Calculated properties

Fm-3m HfO2(111) on Imma Zn2SnO4(101) [spinel (111)] by r2SCAN+rVV10 with HSE06 band edges → VBO (HfO2 − Zn2SnO4) -2.44 eV, CBO (HfO2 − Zn2SnO4) 0.174 eV
tetragonal Be2F8Hf [I41/acd] by DFT (r2SCAN) → ε_misfit on Ge(001) (best match with symmetry retained) 1.6 %, area of the smallest cell lattice-matched to germanium (001) to within 2% 64 Å², misfit strain ε on Ge(001) (optimal simple match with symmetry preserved) 1.6 %, in-plane strain for the best simple epitaxial match to the germanium (001) substrate 1.6 %
Fm-3m LiCl(100)/Pnnm FeSe2(010) interface by r2SCAN+rVV10 → work of interfacial separation 0.353 J m-2, closest atomic contact across the interface 2.44 angstrom, interfacial dipole energy -0.765 eV
bixbyite-type Sc2O3(110) covered by Hf(0001) by r2SCAN+rVV10 (remark: this method failed a lab check: a work of adhesion's change between two substrates) → work of separation (WoS) 1.86 J m-2, adhesion energy Wad (capped at twice the metal's surface energy) 1.86 J m-2, equilibrium wetting angle θeq 98.1 degrees